First-principles data

Task: estimate the ωB97M-V//ωB97X-D3(BJ) result for gaseous CBr2I2 (name: dibromodiiodomethane) (remark: not checked against measurements).
Answer: adiabatic ionization potential with rearrangement of the cation 9.15 eV, vertical EA 1.12 eV, EA_adiab 1.86 eV and vertical detachment energy of the anion 2.77 eV

Task: estimate the transition-state theory on rev-vdW-DF2//r2SCAN+rVV10 result for the reaction C2H5O* → C2H4 + OH* at a full inhibitor layer of ethanol (bound by EtOH + OH* → C2H5O* + H2O; 3.4 per nm²) on amorphous MoO3 with 4.1 × 10¹⁴ OH/cm² (model of Mo native oxide) (1.46 nm² cell) (remark: r2SCAN+rVV10 missed its lab check on layers' densities and losses; from a constrained structure, not a true saddle; one patch of a glass that a learned potential made; with estimated vibrations).
Answer: log10 of the forward rate coefficient in s⁻¹ at 250 °C 0.2

Task: estimate the r²SCAN result for an extra Zn atom in organosilicate glass (SiCOH) with CH2 as a quarter of its bridges (mean over cells' lowest sites) (remark: not checked against measurements; the glass is a bond-switching model).
Answer: transition level (0/2+) above E_v 1.35 eV

Q: What does transition-state theory on r2SCAN+rVV10 give for Ir/Ir(111), single adatom at a B-type step with alternating Ir and Zn edge atoms (remark: this method missed its lab check on barriers; the adatom is metastable, as it's lower once it enters or rearranges the surface; the added element's arrangement is assumed)?
A: The edge-diffusion jump rate per path along the base of the step at 25 °C is 1.1 s⁻¹, the edge-diffusion jump rate per path along the base of the step at 100 °C is 300 s⁻¹, the edge-diffusion jump rate per path along the base of the step at 250 °C is 190000 s⁻¹ and the edge-diffusion jump rate per path along the base of the step at 400 °C is 6.7e+06 s⁻¹.